## YTi2Rh3 in P4/mmm, (101) surface, 8.8 Å film
MS-PBEl results
work function: 3.45 eV

## Pt7Ag6 in R-3m, (10-11) surface, 9.0 Å film
r2SCAN+SOC results
work function: 4.57 eV

## hexagonal Zr$_{4}$Mg$_{3}$ (0001) surface in #176, 9.9 Å film
DFT (PBEsol) results
work function: 4.06 eV

## hexagonal TaGe$_{2}$ (11-20) surface in #180, 4.1 Å film
DFT (PBEsol) results
work function: 4.54 eV

## monoclinic WTa$_{4}$C$_{5}$ (100) surface in #12, 18.0 Å film
DFT (PBEsol) results
work function: 4.35 eV

## BaGeAs, (11-20) surface slab, about 9 Å thick, with Sb for the outermost As
hybrid DFT (HSE06) results
work function: 3.28 eV

## ScAlGe in I4/mmm, (001) surface, 13.7 Å film
DFT (r2SCAN) results
work function: 3.41 eV

## rhombohedral Al$_{2}$Mo$_{3}$W$_{3}$ (10-10) surface in #155, 10.1 Å film
DFT (r2SCAN) results
work function: 4.38 eV